DFT results

## PbRuTeO6 in P312, Pb_{i}^{0}, 27-atom supercell, elemental reference states
DFT (PBEsol) results
ΔEf: 0.75 eV

## scandium gallium aluminum nitride Sc2GaAlN4 in Pm, Al_{Sc}^{0} (site 1 of 2), 32-atom supercell, elemental reference states
DFT (PBEsol) results
ΔEf: 0.66 eV

## Ti3Ir2CuGaAl2 in Amm2, Ti_{Ir}^{0}, 27-atom supercell, elemental reference states
SevenNet-0 (machine-learned potential) results
ΔEf: 1.67 eV

## Zr4FeGa intermetallic in P4/mcc, V_{Zr}^{0}, 24-atom supercell, elemental reference states
MACE-MPA-0 (machine-learned potential) results
ΔEf: 2.79 eV

## Zr5C2N3 in I4/mmm, V_{N}^{0} (site 1 of 2), 50-atom supercell, elemental reference states
BEEF-vdW results
remark: doubtful: it includes the strain energy of another functional's geometry
ΔEf: 3.09 eV

## tantalum titanium tin selenide TaTi2SnSe8 in P3m1, V_{Se}^{0} (site 5 of 8), 36-atom supercell, elemental reference states
rVV10 results
ΔEf: 2.45 eV

## UPd5Al2 intermetallic in Fmmm, N_{i}^{0}, 32-atom supercell, elemental reference states
HSE06 hybrid DFT results
remark: doubtful: it includes the strain energy of another functional's geometry
ΔEf: 0.79 eV

## CdSnAs2 in P-4m2, neutral Cd vacancy, 32-atom cell, from the pure elements
DFT-LDA results
remark: doubtful
ΔEf: 1.62 eV

## Ba3CaIr2O9 in P-3m1, neutral N interstitial, 30-atom cell, from the pure elements
DFT (PBEsol) results
remark: doubtful
ΔEf: 2.56 eV

## Sn3PtS6Te2 in Cm, neutral Te vacancy (next to 1 Pt and 2 Sn), 24-atom cell, from the pure elements
BLYP results
remark: doubtful: it includes the strain energy of another functional's geometry
ΔEf: 0.30 eV

## Hf2Ga2Al intermetallic in Fdd2, Al_{Hf}^{0}, 30-atom supercell, elemental reference states
SevenNet-l3i5 (machine-learned potential) results
ΔEf: 1.30 eV

## Ca2LaAl9 intermetallic in C2/m, V_{Ca}^{0}, 36-atom supercell, elemental reference states
GAM results
remark: doubtful: it includes the strain energy of another functional's geometry
ΔEf: 3.12 eV

## MgScPt intermetallic in Pnma, Sc_{Mg}^{0}, 24-atom supercell, elemental reference states
r2SCAN meta-GGA results
ΔEf: -0.16 eV

## Y5Rh2Pd in Fmmm, neutral Y-on-Rh antisite, 32-atom cell, from the pure elements
r2SCAN meta-GGA results
ΔEf: 4.27 eV

## Pd4PtNiGe3 in P1, neutral Pt-on-Ge antisite (site 3 of 3), 27-atom cell, from the pure elements
optB88-vdW results
remark: doubtful: it includes the strain energy of another functional's geometry
ΔEf: 2.43 eV

## Rb2ThCl2I4 in C2/m, V_{I}^{0}, 36-atom supercell, elemental reference states
PET-OMat-S (machine-learned potential) results
ΔEf: 2.31 eV

## MgCu2 intermetallic in P6_3/mmc, V_{Cu}^{0} (site 1 of 2), 36-atom supercell, Cu-rich conditions
PET-MAD-S 1.6 (machine-learned potential) results
ΔEf: 1.01 eV

## zirconium tantalum carbide ZrTa2C3 in C2/c, Ta_{Zr}^{0}, 36-atom supercell, elemental reference states
r2SCAN meta-GGA results
ΔEf: 0.80 eV

## La2Ni2GeAs in P-6m2, neutral Ge-on-As antisite, 24-atom cell, from the pure elements
r2SCAN meta-GGA results
ΔEf: 1.35 eV

## AuAg14Zn in Amm2, neutral Ag vacancy (site 5 of 7), 32-atom cell, from the pure elements
MACE-MPA-0 (machine-learned potential) results
ΔEf: 0.74 eV

## Pt4S3Se4Te in Cm, Pt_{S}^{0} (site 3 of 3), 24-atom supercell, elemental reference states
rVV10 results
remark: doubtful: it relaxed to a cell whose proportions differ from the given one's by over 8%
ΔEf: 1.16 eV

## Ti5In3 intermetallic in Cmmm, V_{In}^{0} (next to 4 In and 8 Ti), 32-atom supercell, In-rich conditions
DFT (PBEsol) results
ΔEf: 2.03 eV

## C15 ScAl2 in Fd-3m, neutral Al vacancy, 24-atom cell, Sc-rich
DFT (PBEsol) results
ΔEf: 1.21 eV

## LaZn2Al2 in I4/mmm, neutral La interstitial, 25-atom cell, from the pure elements
DFT (PBEsol) results
ΔEf: 5.56 eV

## Sr2Rh4NiSb3 in P-4m2, neutral Sb vacancy (4-fold site), 30-atom cell, from the pure elements
DFT (PBEsol) results
ΔEf: 2.73 eV

## TaNb2WP4 in Pmm2, neutral P vacancy (next to 2 Nb and 4 W), 32-atom cell, from the pure elements
r2SCAN meta-GGA results
ΔEf: 3.78 eV

## tin silicide SnSi4 in I-4m2, Si_{Sn}^{0}, 30-atom supercell, Sn-rich conditions
GAM results
remark: doubtful: it includes the strain energy of another functional's geometry
ΔEf: -0.71 eV

## CrFeRh14 intermetallic in P4/mmm, V_{Rh}^{0} (site 5 of 5), 32-atom supercell, elemental reference states
r2SCAN+rVV10 results
remark: doubtful: it includes the strain energy of another functional's geometry
ΔEf: 2.25 eV

## Ga8N7P in Cm, neutral Ga vacancy (site 3 of 6), 32-atom cell, from the pure elements
r2SCAN meta-GGA results
ΔEf: 4.04 eV

## scandium cobalt nickel carbide ScCo2NiC in P4/mmm, V_{Ni}^{0}, 30-atom supercell, elemental reference states
DFT (PBEsol) results
ΔEf: 0.26 eV

## manganese palladium antimonide Mn3Pd12Sb in P4/mmm, V_{Pd}^{0} (site 1 of 5), 32-atom supercell, elemental reference states
BEEF-vdW results
remark: doubtful: it includes the strain energy of another functional's geometry
ΔEf: 0.98 eV

## CoNiCu2 intermetallic in R3m, V_{Ni}^{0}, 36-atom supercell, elemental reference states
MACE-MPA-0 (machine-learned potential) results
ΔEf: 1.62 eV